Relaxed structures from a DFT study of C on O's site next to Ga on Si's site in SiO2 (P3221)

They can include metastable forms and reference structures, such as a clean host or a free molecule. Learned potentials proposed many of the starting structures, and made any amorphous part.

A periodic cell (CGaO95Si47, net moment 1 μB), relaxed in HSE06:
144
Lattice="-12.4556 4.3147 0 -2.4911 -12.9442 0 7.4733 4.3147 10.9336" pbc="T T T"
Si -6.166 -10.706 0.01
Si -13.614 -6.329 0.029
Si -8.689 2.288 0.029
Si -8.63 -6.315 0.079
O -2.261 -6.217 0.454
O -4.733 -1.881 0.571
O -4.76 -10.413 0.74
O -12.179 -6.172 0.727
O -9.713 -1.845 0.659
O -12.197 2.496 0.71
O -7.233 2.508 0.679
O -7.22 -6.029 0.796
O -12.23 -2.51 0.995
O -2.253 -11.125 1.111
O -4.744 -6.836 1.094
O -7.21 -2.61 1.081
O -2.239 -2.518 1.113
O -4.755 1.845 1.144
O -9.694 -6.794 1.196
O -9.694 1.887 1.215
Si -1.235 -6.58 1.63
Si -3.692 -2.239 1.744
Si -3.67 -10.871 1.836
Si -8.624 -2.277 1.771
Si -6.185 2.109 1.838
Si -11.137 -6.567 1.879
Si -6.132 -6.558 1.862
Si -11.15 2.08 1.859
O -1.707 -7.877 2.458
O -9.089 -3.626 2.522
O -4.154 -3.567 2.523
O -11.584 0.681 2.519
O -11.607 -7.911 2.634
O -6.619 -7.928 2.551
O -1.21 -5.283 2.591
O -1.614 0.7 2.557
O -6.615 0.767 2.621
O -8.456 -1.09 2.845
O -3.635 -0.988 2.76
O -3.537 -9.701 2.94
O -11.08 -5.341 2.928
O -6.11 3.334 2.891
O -5.935 -5.442 3.002
O 1.387 -1.061 2.964
Si -0.023 -4.607 3.445
Si -7.612 -8.583 3.643
Si -2.593 -8.579 3.609
Si -10.181 -4.173 3.566
Si -2.567 -0.102 3.582
Si -5.022 -4.296 3.664
Si -7.57 -0.021 3.659
Si -10.102 4.316 3.697
O -11.229 -2.927 3.831
C 0.978 -5.947 4.229
O -8.477 -7.397 4.334
O -3.517 -7.498 4.367
O -5.997 -3.242 4.387
O -1.658 -1.124 4.446
O -8.566 1.034 4.362
O 1.431 1.108 4.415
O -3.383 0.966 4.471
O -0.689 -3.668 4.6
O -1.609 -9.273 4.682
O -4.014 -4.945 4.745
O -4.24 3.517 4.705
O -9.371 -4.863 4.804
O -6.681 -0.754 4.792
O -9.205 3.555 4.801
Si -8.742 -6.237 5.44
Si -1.123 -2.316 5.387
Si -3.643 -6.333 5.48
Si -6.11 -2.084 5.505
Si -8.726 2.178 5.483
Si -3.709 2.194 5.466
Si 1.285 2.325 5.463
Ga 1.368 -5.906 6.083
O -4.652 -1.771 6.124
O -2.232 -6.15 6.239
O -7.336 -5.933 6.176
O 0.189 -1.778 6.16
O -7.329 2.449 6.227
O 2.683 2.597 6.211
O -2.36 2.575 6.26
O -9.361 -1.575 6.384
O -4.824 -6.717 6.515
O -2.236 -2.685 6.494
O -4.828 1.7 6.516
O -7.295 6.127 6.526
O 2.629 -2.647 6.556
O 0.168 1.932 6.554
O -7.035 -2.615 6.719
O 0.26 -6.769 7.151
Si -6.241 -6.465 7.246
Si -3.617 -2.316 7.237
Si 1.224 -2.315 7.268
Si -6.203 2.005 7.291
Si -1.241 2.087 7.31
Si 3.759 2.06 7.282
Si -8.449 -2.329 7.446
Si -1.285 -6.548 7.493
O 0.672 -3.716 7.902
O 3.25 0.663 7.917
O -4.233 5.087 7.906
O -9.135 -3.692 7.978
O -4.172 -3.642 7.962
O -1.62 0.658 7.955
O -1.839 -7.931 8.089
O -6.665 0.66 8.05
O -6.08 -5.368 8.419
O -3.411 -1.185 8.368
O 1.393 -1.18 8.391
O -6.004 3.199 8.354
O -1.158 3.173 8.497
O 3.939 3.154 8.451
O -1.331 -5.341 8.583
O 4.182 -5.672 8.718
Si 2.322 -0.031 9.04
Si -5.073 4.316 9.048
Si 2.397 -8.673 9.124
Si -5.115 -4.276 9.107
Si -0.203 -4.334 9.148
Si -2.547 -0.033 9.08
Si -7.527 -0.035 9.222
Si -0.24 4.289 9.202
O -3.523 1.071 9.733
O 1.374 1.082 9.714
O 3.807 -3.312 9.752
O -6.015 -3.124 9.794
O -6.012 5.358 9.838
O 1.478 -7.595 9.888
O -0.975 -3.15 9.902
O -1.181 5.38 9.913
O -4.073 3.61 10.103
O 0.819 -5.068 10.155
O -4.198 -4.991 10.231
O 3.25 -0.733 10.153
O 5.858 3.581 10.211
O -1.647 -0.66 10.265
O 0.742 3.594 10.274
O -6.536 -0.551 10.392
Si 3.726 -2.113 10.831
Si -3.648 2.24 10.839
Si 1.283 2.203 10.872
Si 6.316 2.222 10.93

A periodic cell (CGaO95Si47, charge -1, net moment 2 μB), relaxed in HSE06:
144
Lattice="-12.4556 4.3147 0 -2.4911 -12.9442 0 7.4733 4.3147 10.9336" pbc="T T T"
Si -13.612 -6.358 0.015
Si -8.667 -6.373 0.024
Si -6.174 -2.097 0.005
Si -11.156 -2.035 0.026
Si -8.689 2.252 0.03
O -2.282 -6.147 0.622
O -12.231 2.735 0.599
O -4.775 -10.416 0.695
O -9.726 -1.802 0.727
O -4.751 -1.822 0.714
O -12.204 -6.126 0.754
O -7.261 -6.091 0.759
O -7.28 2.481 0.772
O -2.272 -11.128 1.09
O -9.733 -6.941 1.089
O -4.77 -6.855 1.093
O -7.239 -2.586 1.108
O -2.233 -2.48 1.105
O -12.246 -2.434 1.141
O -4.771 1.796 1.074
O -9.799 1.867 1.131
Si -11.253 2.158 1.745
Si -3.691 -10.856 1.801
Si -11.131 -6.653 1.838
Si -6.165 -6.568 1.841
Si -1.24 -6.514 1.802
Si -8.657 -2.311 1.831
Si -3.655 -2.236 1.826
Si -6.165 2.028 1.848
O 0.543 -3.514 2.276
O -11.673 -8.021 2.5
O -1.688 -7.877 2.534
O -9.143 -3.684 2.498
O -4.114 -3.602 2.544
O -1.668 0.736 2.543
O -6.652 -7.926 2.554
O -6.6 0.66 2.582
O -3.554 -9.681 2.895
O -1.254 -5.294 2.854
O -8.474 -1.144 2.931
O -3.532 -1.06 2.926
O -10.926 -5.56 2.977
O -5.96 -5.422 2.955
O 1.341 -1.102 2.958
O -6.002 3.191 2.956
Si -0.343 -4.115 3.497
Si -2.606 -8.608 3.635
Si -2.635 0.067 3.648
Si -10.119 4.278 3.643
Si -7.592 -8.622 3.664
Si -10.091 -4.343 3.65
Si -5.023 -4.322 3.666
Si -7.555 -0.06 3.679
O -1.302 -2.964 4.139
O -11.106 -3.322 4.266
O -3.606 1.18 4.292
O -8.552 -7.535 4.356
O -3.547 -7.539 4.382
O -5.97 -3.241 4.387
O -8.491 1.061 4.359
O 1.421 1.076 4.357
O -1.685 -9.35 4.726
O -9.178 3.565 4.739
O -9.086 -4.995 4.753
O -4.07 -5.008 4.771
C 0.719 -4.739 4.775
O -6.64 -0.753 4.811
O -4.167 3.67 4.809
O -1.749 -0.541 4.856
Si -1.24 -1.971 5.413
Si -8.65 -6.358 5.464
Si -3.603 -6.372 5.497
Ga 1.388 -6.339 5.545
Si -6.085 -2.093 5.516
Si -8.672 2.217 5.462
Si 1.288 2.249 5.457
Si -3.704 2.279 5.471
O 0.241 -1.821 6.037
O -9.353 -1.802 6.085
O -4.626 -1.762 6.126
O 2.716 2.493 6.146
O -2.165 -6.163 6.176
O -7.21 -6.14 6.159
O -7.269 2.524 6.195
O -2.278 2.485 6.188
O -4.697 -6.793 6.612
O 2.708 -2.554 6.57
O -2.188 -2.491 6.613
O -4.775 1.796 6.574
O 0.219 1.81 6.589
O -7.231 6.135 6.586
O -6.988 -2.606 6.747
O 0.325 -6.943 6.9
Si 1.26 -2.268 7.213
Si -6.138 -6.553 7.286
Si -8.497 -2.319 7.293
Si -3.626 -2.242 7.296
Si -1.204 2.044 7.308
Si -6.185 2.076 7.301
Si 3.787 2.071 7.268
Si -1.139 -6.606 7.369
O -9.098 -3.667 7.966
O -4.133 -3.607 7.983
O 0.762 -3.607 7.951
O -6.652 0.719 8.026
O -1.669 0.681 8.033
O 3.315 0.701 7.979
O -4.122 5.03 8.006
O -1.776 -7.921 8.065
O 1.385 -1.067 8.294
O -6.028 -5.384 8.394
O -3.534 -1.103 8.436
O -1.101 3.187 8.439
O 3.883 3.239 8.37
O -6.021 3.253 8.393
O 4.057 -5.535 8.488
O -1.145 -5.39 8.46
Si 2.339 -8.592 9.046
Si -5.07 -4.3 9.101
Si -0.149 -4.301 9.09
Si -7.548 -0.036 9.137
Si 2.349 -0.018 9.05
Si -5.072 4.341 9.111
Si -2.614 0.006 9.156
Si -0.172 4.288 9.165
O 1.424 -7.48 9.764
O 3.888 -3.301 9.812
O -5.985 -3.195 9.831
O -1.032 -3.154 9.795
O 1.441 1.078 9.803
O -6.002 5.45 9.82
O -3.563 1.107 9.85
O -1.122 5.35 9.915
O 3.26 -0.773 10.144
O -4.128 -5.024 10.196
O 0.804 -4.972 10.213
O -4.139 3.634 10.216
O 5.706 3.647 10.2
O -1.702 -0.678 10.296
O -6.566 -0.648 10.266
O 0.789 3.581 10.254
Si 1.282 -6.349 10.898
Si 3.758 -2.11 10.886
Si 6.272 2.326 10.896

A periodic cell (CGaO95Si47, charge -2, net moment 1 μB), relaxed in HSE06:
144
Lattice="-12.4556 4.3147 0 -2.4911 -12.9442 0 7.4733 4.3147 10.9336" pbc="T T T"
Si -13.533 -6.419 0.022
Si -8.637 -6.367 0.043
Si -3.623 -6.377 0.04
Si -11.154 -2.053 0.001
Si -8.619 2.174 0.011
O -4.772 -2 0.579
O -4.711 -10.392 0.652
O -7.189 -6.097 0.696
O -9.718 -1.824 0.687
O -12.221 2.541 0.651
O -12.14 -6.159 0.768
O -2.285 -5.924 0.843
O -7.216 2.443 0.753
O -7.256 -2.698 1.003
O -2.224 -11.109 1.094
O -2.261 -2.541 1.09
O -12.256 -2.376 1.124
O -9.736 1.843 1.118
O -4.686 1.829 1.126
O -9.65 -6.752 1.239
O -4.712 -6.815 1.156
Si -3.65 -10.82 1.784
Si -6.139 -6.542 1.834
Si -8.624 -2.327 1.771
Si -3.698 -2.255 1.757
Si -11.166 2.125 1.8
Si -11.085 -6.518 1.931
Si -1.165 -6.387 1.935
Si -6.103 2.047 1.853
O -9.122 -3.643 2.535
O 0.784 -3.509 2.542
O -1.668 0.79 2.533
O -11.539 -7.891 2.639
O -6.641 -7.895 2.557
O -1.645 -7.788 2.586
O -4.155 -3.546 2.599
O -6.472 0.66 2.579
O -3.602 -0.971 2.742
O -8.373 -1.121 2.81
O 1.426 -0.971 2.844
O -3.503 -9.629 2.858
O -6.005 -5.382 2.947
O -6.021 3.251 2.93
O -11.049 -5.331 3.002
O -0.959 -5.291 3.097
Si -2.578 -8.562 3.64
Si -7.502 -0.042 3.612
Si -2.73 0.12 3.551
Si -7.627 -8.555 3.65
Si -5.077 -4.292 3.685
Si -10.154 -4.153 3.698
Si -10.069 4.339 3.662
Si -0.173 -4.008 3.78
O -1.327 -2.867 4.06
O -11.053 -2.984 4.236
O -8.443 1.119 4.196
O -3.706 1.26 4.159
O -8.574 -7.424 4.294
O -3.55 -7.518 4.384
O -6.042 -3.241 4.426
O 1.438 1.115 4.365
O -1.683 -9.322 4.739
O -4.122 -4.995 4.776
O -9.234 -4.911 4.819
O -6.685 -0.743 4.814
O -1.953 -0.502 4.817
O -9.194 3.557 4.755
O -4.257 3.717 4.831
C 0.745 -4.182 5.331
Si -1.324 -1.894 5.359
Si -8.673 2.173 5.399
Si -3.77 2.29 5.405
Si -3.656 -6.358 5.502
Si -8.734 -6.295 5.45
Si -6.152 -2.078 5.544
Si 1.27 2.269 5.477
Ga 1.32 -6.022 5.596
O 0.118 -1.628 6.008
O -4.692 -1.75 6.144
O -7.266 2.48 6.139
O -2.324 2.459 6.089
O -7.296 -6.072 6.16
O -2.258 -6.121 6.241
O -9.4 -1.744 6.164
O 2.668 2.526 6.218
O 2.745 -2.729 6.443
O -2.26 -2.503 6.541
O -4.794 1.753 6.53
O -7.287 6.099 6.549
O -4.791 -6.813 6.558
O 0.16 1.814 6.557
O 0.256 -6.877 6.844
Si 1.13 -2.713 6.767
O -7.043 -2.57 6.788
Si -1.277 2.026 7.241
Si -6.216 -6.555 7.253
Si -3.665 -2.266 7.276
Si -6.209 2.026 7.259
Si 3.751 2.007 7.297
Si -1.196 -6.615 7.385
Si -8.549 -2.289 7.354
O -4.171 -3.643 7.95
O 3.28 0.62 7.937
O -4.207 5.013 7.937
O -1.8 -7.993 7.995
O -9.113 -3.666 8.005
O 0.608 -3.694 7.967
O -6.682 0.674 7.987
O -1.758 0.677 7.975
O 1.483 -1.369 8.073
O -6.049 -5.431 8.397
O -3.551 -1.159 8.446
O -6.037 3.186 8.369
O -1.204 3.187 8.357
O 3.928 3.156 8.42
O -1.232 -5.497 8.577
O 4.028 -5.533 8.582
Si 2.297 -0.293 8.881
Si 2.368 -8.656 9.086
Si -5.042 -4.381 9.09
Si -0.224 -4.363 9.134
Si -2.627 -0.033 9.134
Si -0.169 4.182 9.096
Si -5.097 4.291 9.069
Si -7.478 -0.075 9.178
O 1.379 0.798 9.712
O 1.446 -7.561 9.83
O -6.027 5.373 9.813
O -5.927 -3.326 9.916
O -1.117 -3.27 9.93
O -3.577 1.041 9.876
O 4.132 -3.343 10.044
O 3.295 -0.882 10.05
O -1.037 5.222 9.965
O -4.052 -5.143 10.109
O 0.814 3.35 10.061
O -4.11 3.597 10.137
O 0.811 -5.02 10.198
O -6.4 -0.752 10.167
O -1.657 -0.711 10.228
O 5.786 3.59 10.212
Si 1.29 1.989 10.786
Si 1.33 -6.363 10.899
Si 6.281 2.235 10.909

A periodic cell (CGaO95Si47, net moment 1 μB), relaxed in DD-r2SCAN (41.7% exact exchange):
144
Lattice="-12.2604 4.2471 0 -2.4521 -12.7414 0 7.3562 4.2471 10.7833" pbc="T T T"
Si -6.052 -10.51 0.013
Si -13.378 -6.208 0.033
Si -8.532 2.263 0.03
Si -8.479 -6.205 0.063
O -2.175 -6.152 0.403
O -4.609 -1.863 0.522
O -9.511 -1.812 0.627
O -11.951 2.479 0.649
O -7.07 2.46 0.639
O -4.632 -10.237 0.688
O -11.935 -6.059 0.684
O -7.054 -5.952 0.733
O -11.99 -2.477 1.039
O -2.165 -10.948 1.138
O -4.615 -6.742 1.123
O -7.049 -2.575 1.112
O -2.149 -2.473 1.145
O -9.495 -6.704 1.2
O -9.497 1.839 1.227
O -4.626 1.823 1.174
Si -1.21 -6.527 1.609
Si -3.621 -2.241 1.718
Si -3.599 -10.727 1.808
Si -6.024 -6.487 1.835
Si -8.476 -2.274 1.76
Si -10.964 2.02 1.818
Si -6.071 2.045 1.818
Si -10.942 -6.492 1.851
O -1.698 -7.831 2.388
O -4.108 -3.577 2.439
O -11.455 0.623 2.404
O -6.548 -7.851 2.476
O -11.449 -7.841 2.545
O -8.986 -3.619 2.457
O -1.624 0.636 2.46
O -6.525 0.695 2.543
O -1.25 -5.267 2.597
O -3.615 -1.035 2.768
O -10.918 -5.317 2.938
O -8.345 -1.131 2.867
O -6.042 3.227 2.902
O -3.512 -9.607 2.95
O -5.873 -5.403 2.997
O 1.347 -1.107 2.96
Si -0.061 -4.548 3.383
Si -10.043 -4.125 3.541
Si -2.558 -0.107 3.527
Si -7.518 -8.456 3.599
Si -2.581 -8.463 3.566
Si -4.97 -4.24 3.609
Si -7.467 -0.031 3.618
Si -9.966 4.236 3.639
O -11.066 -2.897 3.831
C 0.96 -5.837 4.187
O -8.369 -7.26 4.251
O -3.486 -7.347 4.263
O -5.923 -3.152 4.282
O -8.448 1.052 4.268
O 1.38 1.116 4.306
O -1.644 -1.062 4.432
O -3.361 0.991 4.363
O -0.693 -3.581 4.508
O -1.618 -9.102 4.673
O -3.979 -4.835 4.718
O -4.181 3.506 4.686
O -9.217 -4.766 4.775
O -6.579 -0.701 4.773
O -9.073 3.538 4.77
Si -1.083 -2.256 5.327
Si -3.568 -6.222 5.404
Si -8.581 -6.129 5.377
Si -5.997 -2.039 5.429
Si -8.561 2.167 5.407
Si -3.622 2.184 5.395
Si 1.283 2.289 5.391
Ga 1.374 -5.77 6.025
O -4.532 -1.759 6.012
O -2.141 -6.066 6.11
O -7.16 -5.848 6.063
O 0.251 -1.748 6.053
O -7.144 2.412 6.092
O -2.245 2.532 6.124
O 2.703 2.529 6.074
O -9.171 -1.53 6.295
O -4.689 -6.627 6.476
O -2.142 -2.634 6.466
O 2.655 -2.603 6.51
O -4.679 1.679 6.486
O 0.235 1.868 6.522
O -7.119 6.023 6.491
O -6.882 -2.589 6.649
O 0.298 -6.684 7.061
Si -6.118 -6.393 7.158
Si -3.546 -2.304 7.152
Si 1.237 -2.303 7.175
Si -6.082 1.951 7.195
Si -1.193 2.02 7.213
Si 3.72 1.998 7.186
Si -8.298 -2.317 7.348
Si -1.241 -6.488 7.374
O 0.665 -3.715 7.743
O -9.01 -3.668 7.836
O -4.117 -3.632 7.828
O -1.626 0.601 7.81
O 3.183 0.612 7.791
O -4.175 4.961 7.774
O -1.817 -7.861 7.937
O -6.583 0.608 7.903
O -6 -5.327 8.347
O -3.4 -1.202 8.304
O 1.36 -1.215 8.33
O -5.936 3.111 8.285
O -1.153 3.071 8.417
O 3.846 3.076 8.36
O -1.315 -5.305 8.473
O 4.103 -5.626 8.634
Si 2.267 -0.039 8.931
Si -5.018 4.247 8.934
Si 2.328 -8.532 8.994
Si -0.219 -4.271 9.005
Si -5.049 -4.215 8.992
Si -2.539 -0.034 8.963
Si -7.432 -0.042 9.093
Si -0.251 4.21 9.074
O 3.718 -3.241 9.587
O -5.931 -3.047 9.639
O -3.491 1.091 9.578
O 1.323 1.084 9.561
O 1.424 -7.435 9.719
O -0.985 -3.061 9.696
O -5.946 5.318 9.669
O -1.174 5.328 9.736
O -4.036 3.592 10.018
O -4.137 -4.879 10.132
O 0.786 -4.942 10.051
O 3.19 -0.691 10.061
O 5.734 3.571 10.106
O -1.64 -0.613 10.157
O 0.718 3.565 10.172
O -6.447 -0.512 10.27
Si 3.683 -2.075 10.686
Si -3.577 2.225 10.706
Si 1.276 2.179 10.73
Si 6.232 2.219 10.78

A periodic cell (CGaO95Si47, charge -1, net moment 2 μB), relaxed in DD-r2SCAN (41.7% exact exchange):
144
Lattice="-12.2604 4.2471 0 -2.4521 -12.7414 0 7.3562 4.2471 10.7833" pbc="T T T"
Si -8.513 -6.252 0.017
Si -13.385 -6.234 0.008
Si -10.964 -1.979 0.015
Si -6.067 -2.035 0.001
Si -8.541 2.241 0.021
O -4.647 -10.248 0.646
O -2.197 -6.035 0.578
O -11.993 2.69 0.555
O -11.958 -6.027 0.687
O -7.087 -5.999 0.693
O -9.525 -1.773 0.675
O -4.634 -1.786 0.662
O -7.12 2.441 0.717
O -2.181 -10.953 1.117
O -9.523 -6.816 1.121
O -4.636 -6.756 1.116
O -7.079 -2.555 1.122
O -2.156 -2.434 1.121
O -9.601 1.819 1.141
O -4.645 1.772 1.103
O -12.009 -2.391 1.15
Si -11.061 2.099 1.714
Si -3.614 -10.708 1.777
Si -10.944 -6.563 1.806
Si -6.049 -6.49 1.809
Si -1.203 -6.427 1.775
Si -8.509 -2.303 1.8
Si -3.588 -2.216 1.798
Si -6.058 1.976 1.822
O 0.512 -3.493 2.205
O -11.51 -7.928 2.421
O -9.023 -3.675 2.418
O -6.57 -7.845 2.472
O -1.678 -7.793 2.455
O -4.072 -3.58 2.473
O -6.521 0.611 2.511
O -1.66 0.682 2.469
O -3.518 -9.571 2.897
O -5.89 -5.377 2.946
O -1.247 -5.248 2.854
O -8.363 -1.175 2.925
O -3.511 -1.071 2.917
O 1.303 -1.123 2.938
O -10.804 -5.498 2.969
O -5.942 3.11 2.951
Si -0.357 -4.044 3.444
Si -7.5 -8.483 3.607
Si -2.584 -8.47 3.583
Si -9.972 -4.268 3.589
Si -4.971 -4.252 3.614
Si -7.463 -0.063 3.628
Si -2.618 0.067 3.594
Si -9.983 4.214 3.583
O -10.958 -3.204 4.148
O -1.303 -2.884 4.055
O -3.565 1.204 4.199
O -8.438 -7.367 4.252
O -3.51 -7.374 4.279
O -5.91 -3.154 4.29
O -8.39 1.074 4.262
O 1.375 1.101 4.251
O -1.673 -9.157 4.7
O -8.992 -4.872 4.722
O -4.027 -4.884 4.741
C 0.713 -4.598 4.739
O -9.05 3.552 4.699
O -6.551 -0.698 4.779
O -1.741 -0.5 4.812
O -4.126 3.655 4.77
Si -1.211 -1.92 5.334
Si -8.505 -6.228 5.383
Si -3.534 -6.248 5.419
Si -5.984 -2.04 5.438
Si -8.527 2.204 5.381
Si 1.286 2.236 5.377
Si -3.628 2.272 5.392
Ga 1.384 -6.209 5.458
O 0.27 -1.778 5.927
O -7.054 -6.02 6.026
O -9.168 -1.78 5.972
O -4.518 -1.74 6.008
O 2.726 2.45 6.019
O -2.09 -6.066 6.062
O -7.109 2.482 6.065
O -2.191 2.463 6.06
O -4.585 -6.69 6.548
O -2.117 -2.459 6.543
O 2.701 -2.504 6.51
O -4.647 1.773 6.518
O 0.265 1.777 6.527
O -7.066 6.034 6.531
O -6.844 -2.565 6.68
O 0.363 -6.841 6.81
Si 1.246 -2.247 7.114
Si -6.036 -6.467 7.175
Si -8.354 -2.304 7.192
Si -3.56 -2.233 7.19
Si -6.074 2.019 7.194
Si -1.169 1.992 7.2
Si 3.747 2.015 7.167
Si -1.101 -6.534 7.259
O -8.975 -3.645 7.824
O -4.087 -3.595 7.836
O 0.726 -3.584 7.811
O 3.25 0.646 7.832
O -4.096 4.914 7.839
O -1.749 -7.854 7.904
O -1.666 0.631 7.874
O -6.564 0.659 7.867
O 1.335 -1.084 8.219
O -5.959 -5.34 8.31
O -3.502 -1.127 8.347
O 3.802 3.149 8.289
O -5.958 3.159 8.312
O 3.961 -5.477 8.396
O -1.135 -5.358 8.373
O -1.102 3.097 8.354
Si 2.277 -8.455 8.921
Si 2.286 -0.01 8.926
Si -5.02 -4.231 8.972
Si -0.172 -4.238 8.965
Si -7.457 -0.032 9.003
Si -2.595 0.003 9.02
Si -0.19 4.224 9.03
Si -5.022 4.274 8.976
O 1.375 -7.327 9.601
O 3.811 -3.194 9.629
O -5.925 -3.103 9.65
O -1.053 -3.082 9.628
O 1.392 1.119 9.618
O -5.935 5.402 9.646
O -3.527 1.123 9.675
O -1.125 5.323 9.713
O -4.093 -4.894 10.1
O 0.775 -4.854 10.107
O 3.178 -0.709 10.055
O -4.085 3.621 10.093
O 5.6 3.635 10.095
O -6.495 -0.598 10.154
O -1.685 -0.633 10.173
O 0.745 3.576 10.159
Si 3.717 -2.047 10.736
Si 6.186 2.314 10.743
Si 1.279 -6.227 10.752

A periodic cell (CGaO95Si47, charge -2, net moment 1 μB), relaxed in DD-r2SCAN (41.7% exact exchange):
144
Lattice="-12.2604 4.2471 0 -2.4521 -12.7414 0 7.3562 4.2471 10.7833" pbc="T T T"
Si -13.321 -6.267 0.036
Si -3.575 -6.235 0.049
Si -10.971 -1.973 0.015
Si -8.48 2.193 0.028
Si -8.501 -6.223 0.059
O -4.593 -10.202 0.632
O -4.659 -1.95 0.554
O -11.984 2.527 0.616
O -11.904 -6.035 0.719
O -7.042 -5.978 0.666
O -9.522 -1.773 0.653
O -7.057 2.419 0.715
O -2.212 -5.821 0.8
O -2.143 -10.918 1.147
O -7.101 -2.645 1.055
O -2.183 -2.476 1.125
O -4.605 -6.7 1.191
O -12.02 -2.316 1.163
O -9.541 1.827 1.163
O -4.567 1.815 1.175
O -9.46 -6.628 1.277
Si -3.583 -10.652 1.786
Si -6.042 -6.445 1.824
Si -8.49 -2.296 1.769
Si -3.631 -2.226 1.751
Si -6.002 2.009 1.846
Si -10.986 2.081 1.789
Si -10.911 -6.425 1.912
Si -1.143 -6.287 1.922
O -6.576 -7.793 2.498
O -1.642 -7.687 2.527
O -9.031 -3.611 2.477
O -4.106 -3.53 2.538
O 0.728 -3.487 2.47
O -6.408 0.625 2.527
O -1.671 0.755 2.481
O -11.402 -7.802 2.554
O -8.285 -1.13 2.842
O -3.583 -0.979 2.764
O -3.479 -9.498 2.885
O 1.363 -0.996 2.873
O -5.965 3.178 2.944
O -10.917 -5.284 3.017
O -5.94 -5.324 2.963
O -0.999 -5.215 3.098
Si -2.717 0.131 3.524
Si -7.539 -8.409 3.617
Si -2.565 -8.403 3.611
Si -7.422 -0.023 3.59
Si -9.946 4.286 3.623
Si -5.027 -4.208 3.652
Si -10.035 -4.086 3.66
Si -0.196 -3.937 3.735
O -1.315 -2.781 4.017
O -8.345 1.155 4.133
O -3.671 1.283 4.105
O -8.469 -7.268 4.235
O -10.923 -2.913 4.17
O -3.516 -7.326 4.305
O -5.979 -3.123 4.33
O 1.39 1.162 4.276
O -1.68 -9.109 4.737
O -9.065 3.569 4.74
O -9.108 -4.788 4.791
O -4.092 -4.85 4.78
O -6.6 -0.663 4.805
O -1.936 -0.447 4.792
O -4.203 3.708 4.802
C 0.746 -4.085 5.259
Si -1.288 -1.823 5.31
Si -8.529 2.188 5.346
Si -8.581 -6.158 5.396
Si -3.693 2.295 5.35
Si 1.264 2.277 5.417
Si -3.584 -6.211 5.452
Ga 1.315 -5.908 5.526
Si -6.052 -2.006 5.478
O 0.15 -1.554 5.929
O -7.129 -5.949 6.05
O -4.585 -1.71 6.042
O -7.108 2.468 6.037
O -2.239 2.452 5.986
O -2.173 -6.001 6.144
O -9.215 -1.718 6.052
O 2.678 2.502 6.107
O 2.734 -2.644 6.413
O -4.665 -6.693 6.533
O -2.186 -2.443 6.499
O -4.669 1.755 6.498
O 0.205 1.798 6.519
O -7.118 6.032 6.527
Si 1.127 -2.633 6.716
O -6.899 -2.526 6.727
O 0.3 -6.751 6.798
Si -6.106 -6.454 7.17
Si -3.601 -2.233 7.191
Si -6.099 1.994 7.178
Si -1.242 1.991 7.155
Si 3.708 1.982 7.217
Si -1.155 -6.514 7.302
Si -8.407 -2.265 7.257
O -4.125 -3.606 7.824
O -1.757 0.646 7.842
O 3.213 0.598 7.814
O -4.172 4.915 7.801
O -1.778 -7.889 7.867
O -8.992 -3.631 7.876
O 0.584 -3.647 7.862
O -6.592 0.637 7.852
O 1.423 -1.35 8.021
O -5.98 -5.365 8.337
O -5.973 3.116 8.315
O -1.202 3.116 8.292
O -3.529 -1.155 8.376
O 3.831 3.1 8.359
O 3.94 -5.463 8.488
O -1.222 -5.428 8.504
Si 2.225 -0.249 8.786
Si 2.298 -8.492 8.98
Si -5 -4.281 8.983
Si -0.248 -4.27 9.036
Si -2.62 -0.009 9.02
Si -0.196 4.148 8.989
Si -5.049 4.25 8.96
Si -7.403 -0.049 9.053
O 1.312 0.871 9.547
O -5.966 5.358 9.65
O 1.395 -7.374 9.679
O -5.882 -3.191 9.739
O -3.553 1.091 9.713
O -1.143 -3.16 9.776
O 4.004 -3.215 9.838
O -1.066 5.229 9.777
O -4.029 -4.973 10.05
O 3.187 -0.786 9.986
O 0.76 3.381 10.012
O 0.765 -4.874 10.133
O -6.358 -0.66 10.099
O -1.663 -0.636 10.139
O -4.07 3.615 10.052
O 5.667 3.604 10.129
Si 1.268 2.01 10.663
Si 1.318 -6.217 10.778
Si 6.191 2.249 10.773
